Simulation summary

DFT-HSE06 predicts that an Ag substitutional on Ga in GaN (gallium(III) nitride) (charge 0, spin 1, about Cs symmetry, nucleus: Ga with 4 N at 1.92 to 1.95 Å, 3.85 Å from the atom with the most spin, mean of 2 alike) (remark: the isotropic part lacks core polarization) has a principal ⁶⁹Ga hyperfine value (smallest in size) of -7.97 MHz, a principal ⁶⁹Ga hyperfine value (middle in size) of -10.5 MHz and a principal ⁶⁹Ga hyperfine value (largest in size) of -11.9 MHz.